Within optB88-vdW//rev-vdW-DF2, SiH3N(CH3)2 adsorbed on Si-terminated CoSi2(111) precovered with 2.7 Me-amd per nm² (1.49 nm² cell, Me-amd: N,N'-dimethylacetamidinate) (remark: the same calculation in rev-vdW-DF2 missed its lab check on clean surfaces; an adsorbed state may be short-lived; the layer has a lower arrangement that the search missed) is found to have an adsorption energy (negative values indicate binding) of -0.59 eV.

aniline adsorbed on clean GaP(110) (molecularly adsorbed at 0.80 per nm²) was studied in HSE06-D3//r2SCAN+rVV10 (remark: the same calculation in r2SCAN+rVV10 missed its lab check), where its E_ads (negative for stable adsorption) equals -1.54 eV.

Within ωB97M-V//r2SCAN+rVV10, ZrCl4/AlN(10-10)-(OH,H) with one OH on every top Al and one H on every top N (molecularly adsorbed at 1.08 per nm²) (remark: not checked against measurements; the surface is metastable, as it has a lower form) is found to have an E_ads (negative for stable adsorption) of -2.55 eV.

Within rev-vdW-DF2, HI/IrSi(011) (b < a < c setting, Si-terminated) with 8.9 I/nm² preadsorbed (lateral cell area: 1.57 nm²) (remark: this method missed its lab check on clean surfaces) is found to have an adsorption energy (negative values indicate binding) of -0.32 eV.

Within RPBE//rev-vdW-DF2, a SiH3Cl adsorbate on Si-terminated Mo3Si(110) bearing 17.7 F atoms nm⁻² (lateral cell area: 1.35 nm²) (remark: the same calculation in rev-vdW-DF2 missed its lab check on clean surfaces; the surface itself rearranges) is found to have an adsorption energy (negative values indicate binding) of 0.11 eV.

Within RPBE//rev-vdW-DF2, CoH(PF3)4 on Co/Si-terminated CoSi(100) with 5.1 preadsorbed P atoms/nm² (lateral cell area: 1.56 nm²) (remark: the same calculation in rev-vdW-DF2 missed its lab check on clean surfaces) is found to have an adsorption energy (negative values indicate binding) of 0.27 eV and an adsorption energy penalty vs. the clean surface (positive = weaker binding) of -0.31 eV.

SiMe3Cl adsorbed on bare tetragonal W2N(001), of the β-Mo2N type (molecularly adsorbed at 0.68 per nm²) was studied in r2SCAN+rVV10 (remark: this method missed its lab check; the surface is metastable, as it has a lower form; at best metastable, as a reacted form is lower in r2SCAN+rVV10), where its E_ads (negative for stable adsorption) equals -1.00 eV.

SiH4 on Si-terminated C54 TiSi2(111) with a preadsorbed fluorine density of 15.4 × 10¹⁴ atoms/cm² (lateral cell area: 1.36 nm²) was studied in rev-vdW-DF2 (remark: this method missed its lab check on clean surfaces; the surface itself rearranges; the layer rearranges into a lower form than its reference; the layer has a lower arrangement that the search missed; may include a further rebuilding of the surface), where its adsorption energy (negative values indicate binding) equals -0.25 eV.

Within ωB97M-V//r2SCAN+rVV10, SiMe3Cl adsorbed on bare zinc-blende ZnS(110) (molecularly adsorbed at 0.82 per nm²) (remark: the same calculation in r2SCAN+rVV10 missed its lab check) is found to have an E_ads (negative for stable adsorption) of -0.75 eV.

Within r2SCAN+rVV10, SiMe3Cl adsorbed on α-quartz SiO2(0001) with 9.7 F per nm² (molecularly adsorbed at 0.70 per nm²) (remark: not checked against measurements) is found to have an E_ads (negative for stable adsorption) of -0.33 eV.

Within r2SCAN+rVV10//rev-vdW-DF2, SiF3N(CH3)2/Ti5Si3(0001) with mixed Si/Ti termination (remark: the same calculation in rev-vdW-DF2 missed its lab check; run without spin, with rev-vdW-DF2's change with spin added; the program warned about an electronic state) is found to have an adsorption energy (negative values indicate binding) of -2.28 eV and a ΔE_form against gas-phase CH4, NH3, SiH4, HF and H2 of -4.94 eV.

Within optB88-vdW//rev-vdW-DF2, an Al(CH3)3 adsorbate on Al-terminated Al3Ti(110) bearing 8.6 Br atoms nm⁻² (lateral cell area: 1.4 nm²) (remark: the same calculation in rev-vdW-DF2 missed its lab check on clean surfaces; the surface itself rearranges; the layer rearranges into a lower form than its reference; an adsorbed state may be short-lived; it may split as it lands; the layer has a lower arrangement that the search missed; may include a further rebuilding of the surface) is found to have an adsorption energy (negative values indicate binding) of -0.62 eV.

SiH4(ads) on NiSi2(111) with Si termination and a precoverage of 15.6 Si/nm² (lateral cell area: 1.15 nm²) was studied in r2SCAN+rVV10//rev-vdW-DF2 (remark: the same calculation in rev-vdW-DF2 missed its lab check on clean surfaces), where its adsorption energy (negative values indicate binding) equals -0.18 eV and its adsorption energy penalty vs. the clean surface (positive = weaker binding) equals 0.02 eV.

the AlCl3/Al3Sc(111) adsorption system (Al/Sc-terminated, 16.4 Al/nm² preadsorbed) (lateral cell area: 1.16 nm²) was studied in r2SCAN+rVV10//rev-vdW-DF2 (remark: the same calculation in rev-vdW-DF2 missed its lab check on clean surfaces; the surface itself rearranges; an adsorbed state may be short-lived), where its adsorption energy (negative values indicate binding) equals -1.63 eV and its adsorption energy penalty vs. the clean surface (positive = weaker binding) equals 0.22 eV.

Within RPBE-D3//r2SCAN+rVV10, CF4 adsorbed on Si(111), with one Cl on each top Si atom (coverage 0.87 per nm², intact) (remark: not checked against measurements) is found to have an E_ads (negative for stable adsorption) of -0.09 eV.

Within RPBE-D3//r2SCAN+rVV10, SiMe3(NMe2) adsorbed on GaAs(110), with one OH on each top Ga and one H on each top As (molecularly adsorbed at 0.74 per nm²) (remark: not checked against measurements; the surface is metastable, as it has a lower form; at best metastable, as a reacted form is lower in r2SCAN+rVV10) is found to have an E_ads (negative for stable adsorption) of -0.73 eV.

Al(EtCp)Cl2 adsorbed on Al-terminated NiAl(100) was studied in r2SCAN+rVV10//rev-vdW-DF2 (remark: the same calculation in rev-vdW-DF2 missed its lab check; an adsorbate's ring lies on the surface, and has nearly left its metal), where its adsorption energy (negative values indicate binding) equals -3.52 eV and its formation energy referenced to solid Al and gas-phase CH4, HCl and H2 equals 1.92 eV.

Within r2SCAN+rVV10, TaCl5 on amorphous HfO2 (6.7 F per nm²) (molecularly adsorbed at 0.84 per nm²) (remark: not checked against measurements; one small patch, and a learned potential made the glass; the surface is metastable, as it has a lower form) is found to have an E_ads (negative for stable adsorption) of -2.01 eV.

CH3 adsorbed on Al-terminated θ-CuAl2(001) precovered with 3.3 dmap per nm² (1.83 nm² cell, dmap: 1-dimethylamino-2-propoxide) was studied in r2SCAN+rVV10//rev-vdW-DF2 (remark: the same calculation in rev-vdW-DF2 missed its lab check on clean surfaces), where its adsorption energy (negative values indicate binding) equals -2.28 eV.

Rh(Me-amd)(CO)2 adsorbed on Rh(111) precovered with 10.2 Si per nm² (1.57 nm² cell, Me-amd: N,N'-dimethylacetamidinate) was studied in r2SCAN+rVV10//rev-vdW-DF2 (remark: the same calculation in rev-vdW-DF2 missed its lab check on clean surfaces; the surface itself rearranges; the slab's lower magnetic state isn't used), where its adsorption energy (negative values indicate binding) equals -4.17 eV.

CH3C(CH2)CH3/HfN(100) with mixed Hf/N termination was studied in rev-vdW-DF2 (remark: this method missed its lab check), where its adsorption energy (negative values indicate binding) equals -0.90 eV and its ΔEf [CH4(g)/H2(g) reference] equals 2.39 eV.

ZrCl4 on unpassivated NiO(100) (molecularly adsorbed at 0.73 per nm²) was studied in HSE06-D3//r2SCAN+rVV10 (remark: not checked against measurements; no Hubbard U), where its E_ads (negative for stable adsorption) equals -2.94 eV.

Within r2SCAN+rVV10//rev-vdW-DF2, SiH2I2 on Si-terminated tetragonal MoSi2(112) in the presence of preadsorbed bromine (6.5 × 10¹⁴ atoms/cm²) (lateral cell area: 1.24 nm²) (remark: the same calculation in rev-vdW-DF2 missed its lab check on clean surfaces; the surface itself rearranges; the layer has a lower arrangement that the search missed) is found to have an adsorption energy (negative values indicate binding) of -0.50 eV and an adsorption energy penalty vs. the clean surface (positive = weaker binding) of 0.14 eV.

Within RPBE//rev-vdW-DF2, CO-precovered Ir(111) (7.8 CO per nm²) with adsorbed NH3 (lateral cell area: 1.03 nm²) (remark: the same calculation in rev-vdW-DF2 missed its lab check on clean surfaces) is found to have an adsorption energy (negative values indicate binding) of -0.08 eV and an adsorption energy penalty vs. the clean surface (positive = weaker binding) of 0.65 eV.

Within optB88-vdW//rev-vdW-DF2, CH2CHCH2-precovered Mo(321) (2.7 CH2CHCH2 per nm²) with adsorbed NH3 (lateral cell area: 1.11 nm²) (remark: the same calculation in rev-vdW-DF2 missed its lab check on clean surfaces) is found to have an adsorption energy (negative values indicate binding) of -0.93 eV and an adsorption energy penalty vs. the clean surface (positive = weaker binding) of 0.25 eV.

surface-bound NO on (210)-oriented HfSi (silicon termination, axial lengths b < c < a) was studied in rev-vdW-DF2 (remark: this method missed its lab check), where its adsorption energy (negative values indicate binding) equals -3.35 eV and its ΔE_form with NH3, H2O and H2 gases as the energy reference equals 0.86 eV.

Within r2SCAN+rVV10, Ta(NtBu)(NEt2)3 adsorbed on 4H-SiC(0001), with one H on each top Si atom (coverage 0.64 per nm², intact) (remark: not checked against measurements) is found to have an E_ads (negative for stable adsorption) of -0.78 eV.

Within HSE06-D3//r2SCAN+rVV10, NH2 on hydroxylated SrO-terminated tetragonal SrTiO3(001) with 3.3 μ2-OH (Sr–OH–Sr) and 3.3 lattice OH per nm² (molecularly adsorbed at 0.83 per nm²) (remark: not checked against measurements; the real surface's reconstruction is left out; the surface is metastable, as it has a lower form) is found to have an E_ads (negative for stable adsorption) of -0.65 eV.

Ni(iPr-dad)2 adsorbed on Ni/Si-terminated NiSi(111) precovered with 2.6 H per nm² (1.54 nm² cell, iPr-dad: 1,4-diisopropyl-1,4-diazabutadiene) was studied in r2SCAN+rVV10//rev-vdW-DF2 (remark: the same calculation in rev-vdW-DF2 missed its lab check on clean surfaces), where its adsorption energy (negative values indicate binding) equals -1.44 eV.

Within r2SCAN+rVV10//rev-vdW-DF2, Al(CH3)2Cl(ads) on RuAl(100) with Al termination and a precoverage of 14.9 Al/nm² (lateral cell area: 1.07 nm²) (remark: the same calculation in rev-vdW-DF2 missed its lab check on clean surfaces; the layer is metastable) is found to have an adsorption energy (negative values indicate binding) of -1.40 eV and an adsorption energy penalty vs. the clean surface (positive = weaker binding) of 0.55 eV.

Within rev-vdW-DF2//r2SCAN+rVV10, MeOH adsorbed on bare Ge(111), with adatoms and rest atoms (2×2) (coverage 0.60 per nm², intact) (remark: the same calculation in r2SCAN+rVV10 missed its lab check) is found to have an E_ads (negative for stable adsorption) of -0.37 eV.

CH3 adsorbed on Al-terminated Al3Ta(110) precovered with 7.2 Br per nm² (1.4 nm² cell) was studied in rev-vdW-DF2 (remark: this method missed its lab check on clean surfaces; the surface itself rearranges; the layer rearranges into a lower form than its reference; may include a further rebuilding of the surface), where its adsorption energy (negative values indicate binding) equals -1.80 eV and its adsorption energy penalty vs. the clean surface (positive = weaker binding) equals 0.33 eV.